First-principles data

Compound	Symmetry	System	Functional	Remark	Result
H2 S1 Sn2	No. 12	sulfur-site fluorine, 1 in 6	vdW-DF-C09	-	calculated widest gap near the Fermi level 0.249 eV; calculated gap between filled and empty levels 0.000 eV
wolframite-type scandium tantalate(001)	-	10.3 Å film	RPBE	-	calculated smallest direct gap 3.307 eV
CsCl-type CsI	Pm-3m	(110) surface, 15.9 Å film	DFT (LDA)	doubtful: it includes the strain energy of another functional's geometry	surface energy 0.19 J/m²
Co2 Pd1(11-20)	No. 164	6.4 Å film	PET-OMat-S (machine-learned potential)	-	surface energy 1.87 J/m²
Pb5 S1 Se2 Te2(010)	No. 160	6.6 Å film	DFT-PBEsol	-	ionization energy 4.58 eV
Al7P3As4	C2	Ge substituting for Al (site 2 of 4), 1 in 14	DFT-PBE	-	substitution energy 1.91 eV
As6 Ga8 P1 Sb1	No. 25	neutral antimony-on-arsenic antisite (site 2 of 3), 32-atom cell, from the pure elements	PBE+D4	doubtful: it includes the strain energy of another functional's geometry	formation energy 0.75 eV
Ga3 In1 Se3 Te1	No. 156	under -0.75% of biaxial strain in the (0001) plane (on the ordered crystal's own axes)	PBE+D3(BJ)	-	lattice constant a 3.883 Å; lattice constant c 16.40 Å
Ge1 Se2 Sn1	No. 11	two-dimensional structure, 2 layers	rev-vdW-DF2	-	mean distance to the nearest neighbour 2.633 Å; height between the outermost atoms 8.417 Å; mean spacing of the layers 5.748 Å
TiMo3CN3	P3m1	-	HSEsol	-	calculated band gap 0.00 eV
BaCuP	P63/mmc	(11-20) surface, 6.3 Å film	PW91	-	electron affinity 2.47 eV
AgFeMo2O8	P2	neutral Cu interstitial, 24-atom cell	DFT-PBE	not the ground state	net spin moment of the cell 9 μB; largest spin moment on one atom 3.440 μB
Rh1 Ru3	No. 187	-	DFT-r2SCAN	-	lattice constant a 2.704 Å; lattice constant c 8.565 Å
HfZrO4 (HZO)	No. 88	-	DFT-PBE	-	calculated smallest direct gap 4.386 eV
Ag2Se	P212121	(100) surface, 9.0 Å film	DFT-PBEsol	-	surface energy 0.32 J/m²
Cd1 O6 Sn2 Zn1	No. 146	neutral oxygen vacancy defect (4-fold site), 40-atom cell, from the pure elements	DFT-r2SCAN	-	formation energy 3.86 eV